r²SCAN+rVV10 gives RbTcI6 in No. 12 a calculated band gap with spin-orbit coupling of 0.00 eV. r²SCAN gives La21Mn8C12Bi7 in Fm-3m a field gradient Vzz (Mn) of 5.70 ×10²¹ V/m², a field gradient's asymmetry (Mn) of 0.00, a quadrupole coupling size (Mn) of 45.5 MHz, a highest NQR line (Mn) of 13.7 MHz, a field gradient Vzz (C) of 1.14 ×10²¹ V/m² and a field gradient's asymmetry (C) of 0.92. r²SCAN+U predicts that Ga2TiF8 in No. 12 (remark: elastically unstable) has a density of 3.86 g/cm³. r²SCAN+rVV10 predicts that GeTaSe4 in No. 12 has a field gradient Vzz (Ge) of 5.12 ×10²¹ V/m², a field gradient's asymmetry (Ge) of 0.07, a quadrupole coupling size (Ge) of 24.3 MHz, a highest NQR line (Ge) of 4.04 MHz, a field gradient Vzz (Ta) of 9.70 ×10²¹ V/m² and a field gradient's asymmetry (Ta) of 0.18.